DFT results

## methylated amorphous SiO2 (a model of SiOCH), with 2.8 Si-CH3 and 1.4 OH per nm², reaction [C2H3O2]* + CoCp(CO)2 → [C2H3O2]Co(C5H5)(CO)* + CO (CoCp(CO)2 = dicarbonyl(cyclopentadienyl)cobalt) at a full inhibitor layer of acetic acid (bound by AcOH + OH* → C2H3O2* + H2O; 0.7 per nm²), 1.45 nm² cell
r2SCAN+rVV10 results
remark: not checked against measurements; one patch of a glass that a learned potential made; the slab may have a lower form
ΔE_TS (vs. separated reactants): 1.52 eV
surface reaction barrier starting from the adsorbed state: 2.25 eV
reaction energy from the separated reactants to the adsorbed products: 1.19 eV
reaction energy from the separated reactants to the separated products: 1.44 eV

## bare Cu(111), reaction [C3H7O]* + HfCp(NMe2)3 → NMe2* + [C3H7O]Hf(C5H5)(NMe2)2 (HfCp(NMe2)3 = (cyclopentadienyl)tris(dimethylamido)hafnium) at a full inhibitor layer of isopropanol (bound by iPrOH → C3H7O* + ½ H2; 3.4 per nm²), 1.48 nm² cell
optB88-vdW//r2SCAN+rVV10 results
remark: not checked against measurements; an unconfirmed saddle
ΔE_TS (vs. separated reactants): 0.99 eV
surface reaction barrier starting from the adsorbed state: 1.85 eV

## amorphous HfO2 slab terminated by 6.7 F per nm², reaction Ru(dmbd)(CO)3 → Ru(dmbd)(CO)2* + CO (Ru(dmbd)(CO)3 = tricarbonyl(2,3-dimethylbutadiene)ruthenium), 1.19 nm² supercell, gas pressure 10 Pa
transition-state theory on optB88-vdW//r2SCAN+rVV10 results
remark: r2SCAN+rVV10 missed its lab check on sticking probabilities; one patch of a glass that a learned potential made; the slab has a lower form
Arrhenius activation energy for reaction from the adsorbed state (250 °C): 1.23 eV
log10 k_fwd (k_fwd in s⁻¹, adsorbed reactant) at 250 °C: 1.4
common logarithm of the rate coefficient for the reverse process (per second) at 250 °C: 10.1
decadic logarithm of the reaction probability per incident molecule at 250 °C: -6.9

## clean Ru(0001), reaction [C5H6O2]H* + Ru(acac)2(CO)2 → [C5H6O2]Ru(acac)(CO)2* + Hacac (Ru(acac)2(CO)2 = bis(acetylacetonato)dicarbonylruthenium) at a full inhibitor layer of acetylacetone (enol) (bound by Hacac → C5H7O2* + ½ H2; 2.5 per nm²), 1.57 nm² supercell, gas pressure 10 Pa
transition-state theory on optB88-vdW//r2SCAN+rVV10 results
remark: not checked against measurements; an unconfirmed saddle; the separated products may be too high; with estimated vibrations
log10 of the net rate per site in s⁻¹ at 150 °C, for this reaction in the absence of competing ones: -15.3
log10 of the net rate per site in s⁻¹ at 250 °C, for this reaction in the absence of competing ones: -13.0
log10 of the net rate per site in s⁻¹ at 350 °C, for this reaction in the absence of competing ones: -11.5

## clean W(110), reaction [C4H9S]* + HfCp2Cl2 → Cl* + [C4H9S]Hf(C5H5)2Cl (HfCp2Cl2 = dichlorobis(cyclopentadienyl)hafnium) at a full inhibitor layer of butanethiol (bound by BuSH → C4H9S* + ½ H2; 6.1 per nm²), 1.48 nm² periodic slab model
r2SCAN+rVV10 results
remark: not checked against measurements; an inhibitor lifts off the surface, over an unknown barrier; from a constrained structure, not a true saddle
ΔE_TS (vs. separated reactants): 5.67 eV
surface reaction barrier starting from the adsorbed state: 6.06 eV

## native oxide of molybdenum, modeled as amorphous MoO3 with 4.1 OH per nm², MoCl5 adsorbed on a full inhibitor layer of bis(dimethylamino)dimethylsilane (bound by SiMe2(NMe2)2 + H* → SiC4H12N* + C2H7N; 2.0 per nm²), 1.46 nm² supercell, gas pressure 10 Pa
transition-state theory on optB88-vdW//r2SCAN+rVV10 results
remark: not checked against measurements; a structure isn't fully relaxed; one patch of a glass that a learned potential made; with estimated vibrations
lg θ_eq for molecular adsorption at 400 °C, with no reactions considered: -7.9

## TiN(111), with a full layer of O in the places of the next N, and H on one O in three, methoxo(methyl)bis(methylcyclopentadienyl)hafnium adsorbed, 1.62 nm² cell
r2SCAN+rVV10 results
remark: not checked against measurements
E_ads of the molecule (negative = bound): -1.31 eV

## Si0.5Ge0.5(100) with Si-OH and Ge-H on every dimer, zigzagging between the two sides of the row, reaction MoCl5 → MoCl4* + Cl* (opening one of the surface's Si-Ge bonds), 1.22 nm² periodic slab model
rev-vdW-DF2//r2SCAN+rVV10 results
remark: not checked against measurements; one random arrangement of the alloy
reaction energy from the separated reactants to the adsorbed products, with the surface annealed: -1.79 eV

## Mo(110), with half a layer of O in threefold hollows (2×1), reaction Ru(tmm)(CO)3 → RuC6H6O2* + CO* (Ru(tmm)(CO)3 = tricarbonyl(trimethylenemethane)ruthenium) at a full inhibitor layer of (dimethylamino)trimethylsilane (bound by SiMe3(NMe2) → SiC3H9* + C2H6N*; 1.1 per nm²), less one molecule per cell,, 1.82 nm² cell
r2SCAN+rVV10 results
remark: not checked against measurements; from a constrained structure, not a true saddle
ΔE_TS (vs. separated reactants): -0.85 eV
E_TS(inhibited) − E_TS(uninhibited), each at its best site: -0.39 eV

## amorphous Si3N4 with 4.3 F and 4.3 NH per nm², tetrakis(tert-butoxo)hafnium adsorbed, 1.16 nm² cell
r2SCAN+rVV10 results
remark: not checked against measurements; crowded by its periodic images; one patch of a glass that a learned potential made; the slab has a lower form
E_ads of the molecule (negative = bound): -1.26 eV

## bare Co(0001), reaction [C2H5O]* + MoCl5 → Cl* + [C2H5O]MoCl4* at a full inhibitor layer of ethanol (bound by EtOH → C2H5O* + ½ H2; 5.4 per nm²), 1.47 nm² cell
optB88-vdW//r2SCAN+rVV10 results
remark: not checked against measurements; its electronic state is in doubt; the top may be a constrained point on the way into the layer
ΔE_TS (vs. separated reactants): -1.24 eV

## wurtzite CoO(0001) with 5.7 bridging OH per nm² (a model of native cobalt oxide), reaction MoCl5 → MoCl4* + Cl* at a full inhibitor layer of 3-hexyne (bound by hexyne + H* → C6H11*; 2.8 per nm²), 1.40 nm² supercell, gas pressure 10 Pa
transition-state theory on r2SCAN+rVV10 results
remark: not checked against measurements; from a constrained structure, not a true saddle; its electronic state is in doubt; the adsorbed precursor is ionized, so this holds only at about one per cell; the product can fall back, so it assumes a further step that takes 1 s; with estimated vibrations
log10 of the net rate per site in s⁻¹ at 250 °C, for this reaction in the absence of competing ones: -4.7
log10 of the net rate per site in s⁻¹ at 400 °C, for this reaction in the absence of competing ones: -6.5
log10 of the net rate per site in s⁻¹ at 550 °C, for this reaction in the absence of competing ones: -7.7